First-principles data

With DFT (PBEsol), we obtain for NdMnOTe2 (C2/m) an enthalpy of formation of -1.5 eV/atom. With MS2, we obtain for MnIn3Cd2S8 (R-3m, #166) an enthalpy of formation of -0.7 eV/atom. Calculations on Sn5Ge3Pb4 (P3m1, #156) with DFT (r2SCAN) yield an enthalpy of formation of 0.2 eV/atom. With AM05, we obtain for InGeP (Cm) (remark: doubtful: it includes the strain energy of another functional's geometry) an enthalpy of formation of 0.1 eV/atom. With DFT (PBEsol), we obtain for ZrIrAl (P-62m) an enthalpy of formation of -0.9 eV/atom. With r2SCAN+D3(BJ)-ATM, we obtain for C5H4N2S2 (P21/m) an enthalpy of formation of 0.0 eV/atom. Calculations on Ni5RuWTa (Amm2, #38) with OFR2 (remark: doubtful: it includes the strain energy of another functional's geometry) yield an enthalpy of formation of -0.2 eV/atom. With hybrid DFT (HSE06), we obtain for Zn2Pb2SeTe3 (P-4m2, #115) an enthalpy of formation of -0.4 eV/atom.